DFT results

Calculations on rhombohedral MnIn3Ca2S8 (R-3m) with r2SCAN meta-GGA yield a calculated band gap of 0.00 eV.
Calculations on rhombohedral Bi4Ga4CdSe (R3m) (at 6 GPa) with MS-PBEl yield a calculated band gap of 0.00 eV.
With GGA-PBEsol, we obtain for tetragonal PdNb2 (P4/nmm) a calculated band gap of 0.00 eV.
With LDA (VWN), we obtain for tetragonal Rh4MoAl5 (P4/mmm) (constrained to the Ti5MoRh4 lattice) a calculated band gap of 0.00 eV.
Calculations on 4H-silicon carbide ([1-100]–[11-20] shear strain: +4.5%) with DD-r2SCANH yield a calculated band gap of 3.03 eV. In experiments on unstrained SiC (4H, P63mc), the band gap is 3.2 eV (indirect).
Calculations on monoclinic Gd3SbO3 (C2/m) (at 5 GPa) with HISS (remark: not the ground state) yield a calculated band gap of 1.01 eV.
With SCAN+rVV10, we obtain for LiGe2 (R-3m) (+2% uniaxial strain along [0001]) a calculated band gap of 0.00 eV.
Calculations on cubic RhMo3 (Pm-3n) with HSEsol yield a calculated band gap of 0.00 eV.
With HSEsol, we obtain for tetragonal CuKH3 (I4/mmm) (constrained to the KAuH3 lattice) a calculated band gap of 2.27 eV.
With GW (G0W0@HSE06), we obtain for SrGaSiH (P3m1) a calculated band gap of 1.13 eV.
Calculations on tetragonal SbGaO2Se (P4mm) (under biaxial strain of +1.5% in the (001) plane, other dimensions fixed) with r2SCAN meta-GGA yield a calculated band gap of 0.90 eV.
With r2SCAN meta-GGA, we obtain for Ta4CoCu3Al4 (Amm2) (at 20 GPa) a calculated band gap of 0.00 eV.
Calculations on rhombohedral Cd4PbTe5 (R3m) with evGW@r2SCAN yield a calculated band gap of 1.63 eV.
Calculations on tetragonal ordered InP0.8Sb0.2 (I-4m2) (+0.75% uniaxial deformation along [001]) with PBE0 yield a calculated band gap of 1.26 eV.
With HSE06 hybrid DFT, we obtain for monoclinic HgZn2Se2Te (Cm) a calculated band gap of 1.29 eV.
Calculations on MnCo2Pd (P3m1) with r2SCAN meta-GGA yield a calculated band gap of 0.00 eV.
With HSE06 hybrid DFT, we obtain for cubic RuGdNaH6 (F-43m) a calculated band gap of 3.88 eV.
With HSE12s, we obtain for monoclinic C10H8Br2Fe (P2_1) (at 4 GPa) a calculated band gap of 5.47 eV.
With mBEEF, we obtain for tetragonal SnTe3 (P4/nmm) a calculated band gap of 0.00 eV.
Calculations on orthorhombic Zn2Co3B2 (Cmmm) (constrained to the Co3Al2B2 lattice) with HSE06 hybrid DFT (remark: doubtful: the cell isn't fully relaxed) yield a calculated band gap of 0.00 eV.
With r2SCAN meta-GGA, we obtain for orthorhombic GaLuO3 (Imma) a calculated band gap of 4.32 eV.
Calculations on BaNb5O8 (P4/m) with HSE06 hybrid DFT yield a calculated band gap of 0.00 eV.
Calculations on RaSrO4 (C2/m) (at 12 GPa) with HSE06 hybrid DFT yield a calculated band gap of 4.29 eV.
With HSE06 hybrid DFT, we obtain for trigonal CdPb5Te6 (P-3m1) (at 2 GPa) a calculated band gap of 0.89 eV.
With HSE06 hybrid DFT, we obtain for tetragonal YSrF5 (P4/mmm) (constrained to the SrLaF5 lattice) a calculated band gap of 8.06 eV.
Calculations on orthorhombic GeSiCSn (I2_12_12_1) (+1% uniaxial deformation along [010]) with AM05 yield a calculated band gap of 0.45 eV.
With HSE06 hybrid DFT, we obtain for tetragonal ordered Y2Sn0.5Si0.5S (I-4m2) a calculated band gap of 0.00 eV.
With B1WC, we obtain for orthorhombic MnRb2Br4 (Fmmm) a calculated band gap of 4.36 eV.
With GW (G0W0@PBE), we obtain for perovskite potassium zinc fluoride (Pm-3m) a calculated band gap of 7.54 eV.
With HISS, we obtain for tetragonal Cu4Y2As5 (I4/mmm) (+0.8% uniaxial deformation along [110]) a calculated band gap of 0.00 eV.
Calculations on scheelite-type KTcO4 (I41/a) (+1.6% biaxial strain in the (001) plane, other dimensions held) with HSE06 hybrid DFT yield a calculated band gap of 4.81 eV.
Calculations on orthorhombic ordered In0.75Ga0.25Te0.5S0.5 (F222) with r2SCAN meta-GGA yield a calculated band gap of 0.22 eV.